formula; symmetry; case; theory; remark; formation energy [eV]
tetragonal hafnium(IV) oxide; -; neutral oxygen-site vacancy, 48-atom cell, O-rich; PBEsol; doubtful; 6.09
Co3NiSi8; Pm-3m, #221; neutral cobalt-site vacancy, 24-atom cell, from the pure elements; rSCAN; doubtful: it includes the strain energy of another functional's geometry; 2.95